Computed values

r2SCAN+SOC predicts that Mg$_{3}$PBrI$_{2}$ in Pm (remark: doubtful) has a hole conductivity effective mass (directional harmonic mean) of 0.681 m0.

PBEsol+SOC gives MgSiPSb in Cc a hole conductivity effective mass (directional harmonic mean) of 0.245 m0.

PBEsol gives CdPb$_{2}$SSe$_{2}$ in Cmc2$_{1}$ (remark: doubtful: two programs disagree under PBEsol) a hole conductivity effective mass (directional harmonic mean) of 0.353 m0.

r²SCAN gives LaSH in P$\bar{6}$m2 a hole conductivity effective mass (directional harmonic mean) of 0.469 m0.

MS-B86bl gives In$_{2}$SnI$_{4}$ in C2/m a hole conductivity effective mass (directional harmonic mean) of 0.670 m0.

PBEsol predicts that KAgZn3SO3 in Cm (remark: doubtful) has a hole conductivity effective mass (directional harmonic mean) of 0.536 m0.

r2SCAN+D3(BJ)-ATM gives Sb2OSe2 in Cmc21 a hole conductivity effective mass (directional harmonic mean) of 0.547 m0.

r2SCAN+D3(BJ) gives MgCdZn$_{2}$Se$_{4}$ in Amm2 a hole conductivity effective mass (directional harmonic mean) of 0.343 m0.

TASK gives ordered Mg$_{0.8}$Zn$_{0.2}$Se in R3m a hole conductivity effective mass (directional harmonic mean) of 0.617 m0.

r²SCAN gives BaSrZnAs$_{2}$ in Cmc2$_{1}$ a hole conductivity effective mass (directional harmonic mean) of 0.295 m0, an arithmetic mean of the Voigt and Reuss shear moduli of 25.38 GPa, a modulus of elasticity (Hill average) of 63.62 GPa, an isotropic Poisson ratio (VRH) of 0.253 and a polycrystalline longitudinal elastic wave velocity v$_{l}$ of 3.896 km/s.

PBEsol predicts that LiIrSe2 in P-3m1, No. 164 has a hole conductivity effective mass (directional harmonic mean) of 0.575 m0, an arithmetic mean of the Voigt and Reuss shear moduli of 40.85 GPa, a modulus of elasticity (Hill average) of 102.0 GPa, an elastic stiffness c11 of 174.2 GPa and an elastic stiffness c12 of 58.63 GPa.

PBEsol predicts that SrCaCl4 in P4/mmm (1 + 1 superlattice) (remark: doubtful) has a hole conductivity effective mass (directional harmonic mean) of 0.955 m0.

r²SCAN gives Sc$_{2}$InAlN$_{4}$ in P4mm a hole conductivity effective mass (directional harmonic mean) of 0.618 m0.

vdW-DF-C09 gives Ca$_{2}$MgS$_{3}$ in P$\bar{3}$m1 a hole conductivity effective mass (directional harmonic mean) of 0.500 m0.

PBEsol predicts that Ca$_{2}$MgAsClI$_{2}$ in Pm (remark: doubtful) has a hole conductivity effective mass (directional harmonic mean) of 1.006 m0.

TASK gives GeBiF$_{5}$ in C2/c a hole conductivity effective mass (directional harmonic mean) of 0.814 m0.

PBEsol predicts that MgLaCuP$_{2}$ in P3m1 has a hole conductivity effective mass (directional harmonic mean) of 0.381 m0, an arithmetic mean of the Voigt and Reuss shear moduli of 45.26 GPa, a modulus of elasticity (Hill average) of 114.8 GPa, an elastic stiffness c11 of 152.5 GPa and an elastic stiffness c12 of 46.52 GPa.

r²SCAN gives MgCd3Zn2Se6 in P1 a hole conductivity effective mass (directional harmonic mean) of 0.304 m0, an ω$_{max}$(Γ) of the simulation cell of 281.2 cm⁻¹ and a Mg$_{2}$ZnSe$_{3}$–Cd$_{2}$ZnSe$_{3}$ mixing energy (Cc endmembers as reference) of 0.791 meV/atom.

BEEF-vdW gives In$_{2}$GaAl$_{3}$P$_{6}$ in C222 a hole conductivity effective mass (directional harmonic mean) of 0.288 m0.

r²SCAN predicts that LaHgPO in P4/nmm has a hole conductivity effective mass (directional harmonic mean) of 0.364 m0.

PBEsol gives Zn$_{6}$S$_{5}$O in Pm a hole conductivity effective mass (directional harmonic mean) of 0.390 m0, an arithmetic mean of the Voigt and Reuss shear moduli of 34.25 GPa, a modulus of elasticity (Hill average) of 90.44 GPa, an ω$_{max}$(Γ) of the simulation cell of 447.1 cm⁻¹, a ZnO–ZnS mixing energy (R3m endmembers as reference) of 56.10 meV/atom and an isotropic Poisson ratio (VRH) of 0.321.

mBJ predicts that SrCaPb2TeSe3 in Pm has a hole conductivity effective mass (directional harmonic mean) of 0.376 m0.

rVV10 predicts that CdPb2I6 in C2/m has a hole conductivity effective mass (directional harmonic mean) of 0.815 m0, an arithmetic mean of the Voigt and Reuss shear moduli of 6.91 GPa, a modulus of elasticity (Hill average) of 18.27 GPa and an isotropic Poisson ratio (VRH) of 0.322.

r²SCAN gives Pd2Cl5F3 in Cm (remark: doubtful) a hole conductivity effective mass (directional harmonic mean) of 3.186 m0.

WC predicts that NaGaSe2 in R-3m has a hole conductivity effective mass (directional harmonic mean) of 0.476 m0.

TASK gives Ba$_{3}$Lu$_{4}$O$_{9}$ in R32 a hole conductivity effective mass (directional harmonic mean) of 1.104 m0.

MS0 predicts that BaSiN$_{2}$ in I$\bar{4}$2d has a hole conductivity effective mass (directional harmonic mean) of 0.746 m0.

r2SCAN+D3(BJ)-ATM gives ordered ZnTe$_{0.75}$Se$_{0.25}$ in P$\bar{4}$3m a hole conductivity effective mass (directional harmonic mean) of 0.236 m0 and a ZnTe–ZnSe mixing energy (F$\bar{4}$3m endmembers as reference) of 17.85 meV/atom.

PBEsol gives La2VAsO8 in I-4m2 (remark: doubtful) a hole conductivity effective mass (directional harmonic mean) of 1.631 m0.

r²SCAN predicts that ordered GaP$_{0.8}$Sb$_{0.2}$ in R3m (remark: doubtful: the gap is so narrow that the bands may be inverted) has a hole conductivity effective mass (directional harmonic mean) of 0.203 m0.

rev-vdW-DF2 gives K$_{3}$ScBr$_{6}$ in C2/m (remark: doubtful) a hole conductivity effective mass (directional harmonic mean) of 4.693 m0.

PBEsol gives ordered In$_{0.5}$Al$_{0.5}$N in P3m1 (+1.5% [0001] uniaxial strain, lateral dimensions fixed) a hole conductivity effective mass (directional harmonic mean) of 0.364 m0, a strain energy of 2.857 meV/atom and a uniaxial stress (tension positive) of 4.901 GPa.